bare tetragonal W$_{2}$N(001) in the β-Mo$_{2}$N structure, reaction Hf(NMe2)4 → Hf(NMe2)3* + NMe2* (Hf(NMe2)4 = tetrakis(dimethylamido)hafnium), surface cell area 1.46 nm², p = 10 Pa
functional: transition-state theory on r²SCAN+rVV10
remark: this method missed its lab check on sticking probabilities; the product can fall back, so it assumes a further step that takes 1 s; the saddle may be that of another motion; the slab has a lower form; with estimated vibrations
log10 of the net rate per site in s⁻¹, ignoring competing reactions (150 °C): -1.6
log10 of the net rate per site in s⁻¹, ignoring competing reactions (250 °C): -1.4
log10 of the net rate per site in s⁻¹, ignoring competing reactions (350 °C): -1.2
log10 of the net rate per site in s⁻¹, ignoring competing reactions (450 °C): -1.0

amorphous HfO2 with 6.7 OH per nm², reaction O-H* + ZrCp(NMe2)3 → O-Zr(C5H5)(NMe2)2* + HNMe2 (ZrCp(NMe2)3 = (cyclopentadienyl)tris(dimethylamido)zirconium) at a full inhibitor layer of (dimethylamino)trimethylsilane (bound by SiMe3(NMe2) + H* → SiC3H9* + C2H7N; 2.5 per nm²), 1.19 nm² cell
functional: r²SCAN+rVV10
remark: a surface atom is drawn up, over an unknown barrier; an unconfirmed saddle; one patch of a glass that a learned potential made
Bader charge of the reacting O atom at the transition state: -1.33 e
Bader charge of the reacting H atom at the transition state: 0.58 e
Bader charge of the reacting Zr atom at the transition state: 2.36 e
Bader charge of the reacting N atom at the transition state: -1.23 e

clean W(110), tris(cyclopentadienyl)lanthanum adsorbed on a full inhibitor layer of (dimethylamino)trimethylsilane (bound by SiMe3(NMe2) → SiC5H14N* + ½ H2; 2.0 per nm²), less one molecule per cell,, surface cell area 1.48 nm², p = 10 Pa
functional: transition-state theory on r²SCAN+rVV10
remark: not checked against measurements; with estimated vibrations
log10 of the equilibrium fractional coverage by the intact molecule, ignoring reactions (250 °C): 0.0

bare TiN(100), reaction [C6H6N]* + RuCpEt(CO)2 → Et* + [C6H6N]Ru(C5H5)(CO)2 (RuCpEt(CO)2 = dicarbonyl(cyclopentadienyl)(ethyl)ruthenium) at a full inhibitor layer of aniline (bound by aniline → C6H6N* + ½ H2; 4.5 per nm²), 1.78 nm² cell, gas at 10 Pa
functional: transition-state theory on rev-vdW-DF2//r²SCAN+rVV10
remark: not checked against measurements; from a constrained structure, not a true saddle; the final products' energy is unknown; with estimated vibrations
log10 of the net rate per site in s⁻¹, ignoring competing reactions (150 °C): -73.9
log10 of the net rate per site in s⁻¹, ignoring competing reactions (250 °C): -60.2
log10 of the net rate per site in s⁻¹, ignoring competing reactions (350 °C): -50.8